Simulation summary

At the r2SCAN level, an ordered alloy with Sb on 1 of 16 Si sites in Si [Fd-3m] (neutral Si15Sb cell of symmetry F-43m, in shear on (111) along [11-2], other stresses relaxed) shows a strain energy at 42% shear strain of 301.9 meV atom⁻¹, a strain energy at 44.2% shear strain of 326.2 meV atom⁻¹, a strain energy at 45.5% shear strain of 340.9 meV atom⁻¹, a strain energy at 47.2% shear strain of 360.7 meV atom⁻¹ and a strain energy at 49% shear strain of 379.2 meV atom⁻¹.

According to DD-RSH-CAM, the point defect Cr(Zn) in indium gallium zinc oxide (ZnInGaO₄) [R3m, No. 160] (remark: a further charge may be stable; this method missed its lab check) has a minimum stable charge state of 0.00 e.

According to r2SCAN+rVV10, a single W adatom on the Cu(111) surface whose outermost layer is one-quarter In (remark: not checked against measurements; the adatom is metastable, as it's lower once it enters or rearranges the surface; functionals disagree on its spin; the added element's arrangement is assumed) has an activation energy for adatom hopping along the easiest direction of 0.628 eV and an Ea (exchange mechanism, adatom with surface atom) of 0.796 eV.

At the r2SCAN level, hydrogen interstitial (H_i) in amorphous Ga-Zn oxide with Ga:Zn = 1:1 (remark: a learned potential made the glass; not checked against measurements; in r2SCAN it would probably ionise first at some sites) shows a SD over sites of the lowest one-hop barrier, H moving among the metal atoms, q = -1 of 0.41 eV.

At the rev-vdW-DF2 on r2SCAN+rVV10 geometries level, the reaction P-O + H2 → P-H + H-O of one molecule with one P-O bond in phosphosilicate glass (P/Si molar ratio 0.125, simulated as Si₃₂P₄O₇₄) (one representative bond, r = 1.55 Å, attacked atom P (neighbors O ×4), leaving atom O (neighbors P ×1, Si ×1, bond angle 145°)) (remark: the same calculation in r2SCAN+rVV10 missed its lab check on reaction energies; the glass is a bond-switching model) shows a reaction energy ΔE referenced to the isolated molecule and the bare glass, negative if favorable of 0.42 eV.

According to transition-state theory on r2SCAN+rVV10, the reaction RuCpEt(CO)2 → Ru(C5H5)Et(CO)* + CO* (RuCpEt(CO)2 = dicarbonyl(cyclopentadienyl)(ethyl)ruthenium) at a full inhibitor layer of bis(dimethylamino)dimethylsilane (bound by SiMe2(NMe2)2 → SiC6H17N2* + ½ H2; 1.9 per nm²), less one molecule per cell, on bare Ru(0001) (1.57 nm² cell, gas at 10 Pa) (remark: not checked against measurements; an unconfirmed saddle; with estimated vibrations) has an Arrhenius activation energy at 250 °C, relative to the adsorbed state of 0.05 eV, a log10 of the pre-exponential factor for the reaction from the adsorbed state in s⁻¹ at 250 °C of 13.1, a log10 of the first-order rate constant for reaction of the adsorbed species, in s⁻¹, at 250 °C of 12.6, a base-10 logarithm of the reverse rate coefficient in s⁻¹ at 250 °C of 4.8 and a base-10 logarithm of the reactive sticking coefficient, 250 °C of 0.0.

At the r2SCAN+rVV10 level, the reaction O-H* + GeCl4 → O-GeCl3* + HCl on amorphous SiO₂ surface with an OH density of 4.1 nm⁻² (A = 1.45 nm² per cell) (remark: this method missed its lab check on barriers; a higher saddle may lie on the way; one patch of a glass that a learned potential made; the adsorbed and transition states count from slightly different forms of the surface; the slab has a lower form) shows an activation barrier from the adsorbed state of 0.99 eV.

At the r2SCAN+rVV10 level, a C atom (bonded to 2 H, C and Ga, and to Mo of the surface; one of 2 alike) of intact adsorbed GaEt3 on bare Mo(110) surface (areal coverage of 0.89 per square nanometer) (remark: at best metastable, as a reacted form is lower) shows a shortest C–H bond length of 1.09 angstrom, a longest C–H bond of 1.14 angstrom, a d(C–C) of 1.52 angstrom, an internuclear distance of the carbon-gallium bond of 2.03 angstrom, a C–Mo bond length to the surface of 2.64 angstrom and a height above the topmost non-hydrogen atom of the adsorbate-free surface of 2.7 angstrom.

At the PBEsol + a wind-force scattering model level, the exchange of a solute Si atom with a neighboring Al vacancy in aluminum (Al) [Fm3̄m, No. 225] (d = 2.83 Å, Δ(x, y, z) = (0, 0.5, 0.5) in fractional coordinates) (remark: the same calculation in r2SCAN missed its lab check) shows an electron-wind parameter K = ρZ_wind for I ∥ jump vector, counted negative when the wind drives the atom along the electron flow of -293 μΩ cm.

According to r2SCAN+rVV10, the reaction O-H* + MoO2Cl2 → O-MoO2Cl* + HCl at a full inhibitor layer of bis(dimethylamino)dimethylsilane (bound by SiMe2(NMe2)2 + H* → SiC4H12N* + C2H7N; 2.3 per nm²), less one molecule per cell, on hydroxylated monoclinic ZrO2(-111), with 4.5 bridging OH per nm² (1.33 nm² cell) (remark: not checked against measurements) has a reaction energy from the separated reactants to the adsorbed products of -2.49 eV and a net reaction energy with reactants and products at infinite separation of -2.07 eV.

At the r2SCAN level, an additional indium atom in the amorphous SiO₂ matrix (defect charge +1, ensemble average over cells) (remark: this method missed its lab check; a learned potential made the glass) shows a diffusion barrier for 10 Å of travel starting at the global-minimum site of 0.85 eV.

At the B3LYP-D4/C-PCM level, the second intermediate in the aqueous cleavage of the Ga-P bond of Ga(OH)2(H2O)-PH2 (a cluster model of GaP) by HF (1 further explicit water, etchant at 1 mol/L, a path on which the metal first binds the new group; at this point: with the bond whole and a new group other than water on the metal) shows a gallium–phosphorus separation along the bond to the leaving group of 2.423 angstrom, a Ga-F bond length (entering group) of 1.826 angstrom and a ∠(new ligand–central atom–leaving group) of 105 °.